Q: What does GGA-PBEsol give for In5GaP5Sb (Pmm2)?
A: The calculated HOMO-LUMO energy gap ΔEHL is 0.059 eV.

Task: estimate the WC result for the (100) face of FeAsTe (P2₁/c) (t_film = 11.2 Å).
Answer: IP 4.72 eV

Q: What does r²SCAN+D3(BJ)+SOC give for the (110) face of HfGe (Cmcm) (t_film = 10.4 Å)?
A: The workfunction is 3.20 eV.

Task: estimate the HSE result for the (001) surface of BaCuSi (P213) (13.1 Å film).
Answer: calculated bandgap 0.00 eV

Task: estimate the rev-vdW-DF2 result for Ga-site In (In_Ga) in Sc₄PdAu₂Ga (R3̄m) (1 out of 4).
Answer: N(E) within ~0.4 eV of EF 0.788 states/eV per atom

Task: estimate the r²SCAN result for the (100) face of BaIn₄Bi₂ (P4₂/mnm) (t_film = 9.1 Å).
Answer: workfunction 3.92 eV

Task: estimate the WC result for CoPd (P3m1).
Answer: N(E) within ~0.4 eV of EF 1.053 states/eV per atom, DOS spin polarization near EF -50.10 % and maximum site-projected spin moment 1.866 Bohr magnetons
Measurements on CoPd (phase not stated) find an ordered moment of 1.97 μB (for Co, neutron diffraction).

Q: What does HSE give for Hf substituting for La in LaPtAs (P-6m2) (1 in 12) (remark: doubtful: it includes the strain energy of another functional's geometry)?
A: The substitution energy E_sub is 2.26 eV.

Q: What does GGA-PBEsol give for the (010) face of Mg₃S₂Se (Immm) (t_film = 7.9 Å)?
A: The IP is 5.04 eV.

Task: estimate the PET-MAD-S 1.6+D3(BJ) (machine-learned potential) result for Pb substituting for Ga (next to 4 Sb) in Ga3AlAsSb3 (Pmm2) (1 in 12).
Answer: substitution energy E_sub 1.16 eV

Task: estimate the GGA-PBEsol result for Mn₂CrCGe (I4/mcm) (remark: doubtful).
Answer: elastic tensor component C13 106.7 GPa, elastic tensor component C33 481.8 GPa, elastic tensor component C44 81.87 GPa, Poisson's ratio from the Hill-averaged bulk and shear moduli 0.285, isotropic aggregate VP 7.047 km s⁻¹ and polycrystalline shear wave velocity 3.864 km s⁻¹

Q: What does HLE16 give for the (010) face of Ag₂SnSe₃ (Cmc2₁) (t_film = 11.0 Å)?
A: The calculated bandgap is 1.17 eV.
In experiments on bulk Ag2SnSe3 (phase not stated), the band gap is 0.81 eV (293 K, photoelectric measurements).

Q: What does r²SCAN give for Ni-site Ag (Ag_Ni) (site 3 of 4) in Co₄Ni₂Cu (P3m1) (dopant: Ag, 8.33%)?
A: The N(E) within ~0.4 eV of EF is 0.829 states/eV per atom, the DOS spin polarization near EF is -67.35 %, the total magnetic moment per cell is 49.71 Bohr magnetons and the maximum site-projected spin moment is 1.932 Bohr magnetons.

Q: What does mBEEF give for Zr-site W (W_Zr) in ZrAgZn₂ (P4/mmm) (1 out of 8)?
A: The N(E) within ~0.4 eV of EF is 0.486 states/eV per atom.

Task: estimate the MS1 result for a (010) film of Zr2O (about 8 Å thick, with Ti for the outermost Zr).
Answer: workfunction 3.38 eV

Q: What does r²SCAN give for a neutral vacancy on the Se sublattice (V_Se) in a sheet of Ta₂MoS₅Se (supercell size: 36 atoms, reference: pure elements)?
A: The formation energy is 1.97 eV.

Q: What does MACE-MPA-0 (machine-learned potential) give for BaAl2Te4 (P4/nbm)?
A: The ΔHf is -0.93 eV per atom.

Task: estimate the DFT-LDA result for Ba-site Cs (Cs_Ba) in 2H-BaNiO₃ (1 out of 6).
Answer: calculated largest spacing between adjacent energy levels near the Fermi level 1.033 eV and calculated HOMO-LUMO energy gap ΔEHL 0.000 eV

Q: What does GGA-PBEsol give for MoPd₂ (Immm)?
A: The V/N is 14.5 Å3/atom.

Task: estimate the DFT-LDA result for a neutral vacancy on the Br sublattice (V_Br) in a sheet of ZrSHBr (48-atom simulation cell) (remark: doubtful).
Answer: electron affinity χ 5.91 eV

Q: What does r²SCAN+D3(BJ)-ATM give for the (010) surface of Hf6C5O (C2/m) (4.9 Å film)?
A: The surface energy γ is 4.62 J/m2.

Task: estimate the r²SCAN result for Ti₃MoRh₂ (P3̄m1).
Answer: a 4.386 Å, unit-cell parameter c 10.71 Å, crystal density 8.287 g/cm3, average nearest-neighbor distance 2.639 Å and closest atom–atom distance 2.593 Å

Q: What does GAM give for the (110) face of ZrAu₂Ga (Fm3̄m) (t_film = 9.3 Å)?
A: The workfunction is 4.51 eV.

Task: estimate the r²SCAN result for ordered Cd₀.₂₅Hg₀.₇₅S (P4̄3m).
Answer: V/N 26.0 Å3/atom

Task: estimate the GGA-PBEsol result for ordered BeSn₀.₅Si₀.₅As₂ (I4̄).
Answer: elastic tensor component C44 59.37 GPa, Poisson's ratio from the Hill-averaged bulk and shear moduli 0.230, isotropic aggregate VP 5.409 km s⁻¹, polycrystalline shear wave velocity 3.205 km s⁻¹, ΘD (elastic) 387.0 K and direction-averaged hole mass mh (harmonic mean) 0.183 mₑ

Task: estimate the optB86b-vdW result for Cl-site I (I_Cl) in AgBi₂Se₃Cl (P2₁/m) (1 out of 4) (remark: doubtful: it includes the strain energy of another functional's geometry).
Answer: substitution energy E_sub 0.79 eV

Q: What does r²SCAN+D3(BJ) give for Sb substituting for Mg in rock-salt MgSe (Fm-3m) (1 in 27)?
A: The total magnetic moment per cell is 0.983 Bohr magnetons and the maximum site-projected spin moment is 0.323 Bohr magnetons.

Q: What does r²SCAN give for Sc₁₂TiIn₃ (P4/mmm)?
A: The N(E) within ~0.4 eV of EF is 1.357 states/eV per atom.

Task: estimate the MACE-MPA-0 (machine-learned potential) result for Ni-site Cu (Cu_Ni) (12-fold site) in ZrNi₁₂ (C2/m) (1 out of 24).
Answer: substitution energy E_sub 0.13 eV

Q: What does DFT-LDA give for β-MgMoO₄ (remark: doubtful: it includes the strain energy of another functional's geometry)?
A: The ΔHf is -2.62 eV per atom.
Experimentally, it has a formation enthalpy of -1400.1 kJ/mol, or -2.4185 eV/atom (298 K).

Q: What does MS1 give for CuPS (Pnma)?
A: The N(E) within ~0.4 eV of EF is 0.054 states/eV per atom.

Task: estimate the r²SCAN result for Ti10CuSb5 (C2).
Answer: a 11.70 Å, b 10.47 Å and unit-cell parameter c 5.213 Å